[rev-vdW-DF2//r2SCAN+rVV10] bare Al(111) following nitrogen adsorption, 3.6 × 10¹⁴ cm⁻² N added, reaction N(g) → N(surface), cell area 0.83 nm² (remark: r2SCAN+rVV10 missed its lab check; a rebuilt layer, which a real surface needn't reach): coverage-averaged reaction energy, 0 → this coverage = -6.72 eV
[HSE06//r2SCAN+rVV10] OH-covered m-HfO2(-111) with 2.3 nm⁻² on-top and 2.3 nm⁻² bridge-bonded OH, after one-for-one Cl-for-OH exchange of 0.8 OH nm⁻², reaction OH(surface) + 1/2 Cl2(g) → Cl(surface) + 1/2 O2(g) + 1/2 H2(g), cell area 1.31 nm² (remark: not checked against measurements): coverage-averaged reaction energy, 0 → this coverage = 1.23 eV